{"compound": "LaPtGeO", "space_group": "P4/nmm", "method": "r²SCAN", "shortest La–O distance [Å]": 2.41, "shortest Pt–Ge distance [Å]": 2.49}
{"compound": "Au3Ge", "space_group": "Pmmn", "method": "r²SCAN", "shortest Au–Ge distance [Å]": 2.61}
{"compound": "PdIrTe6", "space_group": "R-3", "method": "r2SCAN+rVV10", "shortest Ir–Te distance [Å]": 2.65, "shortest Pd–Te distance [Å]": 2.70}
{"compound": "LiCrP2O7", "space_group": "C2", "method": "r2SCAN+U", "shortest P–O distance [Å]": 1.50, "shortest Cr–O distance [Å]": 1.96, "shortest Li–O distance [Å]": 2.06}
{"compound": "K3CeV2O8", "space_group": "P-3m1", "method": "r2SCAN+U", "shortest V–O distance [Å]": 1.65, "shortest Ce–O distance [Å]": 2.36, "shortest K–O distance [Å]": 2.53}
{"compound": "Ba3SnTe4", "space_group": "P4/mmm", "method": "r2SCAN+rVV10", "shortest Sn–Te distance [Å]": 3.30, "shortest Ba–Te distance [Å]": 3.37}
{"compound": "Sr8NiAu2", "space_group": "C2/m", "method": "r²SCAN", "shortest Sr–Ni distance [Å]": 2.92, "shortest Sr–Au distance [Å]": 3.16}
{"compound": "ThBrF3", "space_group": "Pnma", "method": "r²SCAN", "shortest Th–F distance [Å]": 2.29, "shortest Th–Br distance [Å]": 3.04}
{"compound": "Ti2FeGa2", "space_group": "I41/amd", "method": "r²SCAN", "shortest Ti–Fe distance [Å]": 2.41, "shortest Fe–Ga distance [Å]": 2.46}
{"compound": "HfTiCu3", "space_group": "P4/nmm", "method": "r²SCAN", "nearest-neighbour spacing d(Cu–Cu) [Å]": 2.55, "shortest Ti–Cu distance [Å]": 2.63, "shortest Hf–Cu distance [Å]": 2.72}
{"compound": "Nd2Pd3Ge5", "space_group": "Ibam", "method": "r²SCAN", "shortest Pd–Ge distance [Å]": 2.44, "shortest Nd–Ge distance [Å]": 3.07}
{"compound": "ScCoRu2C", "space_group": "P4/mmm", "method": "r²SCAN", "shortest Co–C distance [Å]": 1.90, "shortest Ru–C distance [Å]": 2.04, "shortest Sc–Ru distance [Å]": 2.79}
{"compound": "Tl3I2Br", "space_group": "Immm", "method": "r2SCAN+rVV10", "shortest Tl–Br distance [Å]": 3.29, "shortest Tl–I distance [Å]": 3.43}
{"compound": "Ba2AgNpS5", "space_group": "Cmc21", "method": "r2SCAN+rVV10", "shortest Ag–S distance [Å]": 2.45, "shortest Np–S distance [Å]": 2.52, "shortest Ba–S distance [Å]": 3.03}
{"compound": "Ra2ZnPoO6", "space_group": "Fm-3m", "method": "r²SCAN", "shortest Po–O distance [Å]": 2.07, "shortest Zn–O distance [Å]": 2.14, "shortest Ra–O distance [Å]": 2.98}
{"compound": "BePtF6", "space_group": "R-3", "method": "r²SCAN", "shortest Be–F distance [Å]": 1.75, "shortest Pt–F distance [Å]": 1.95}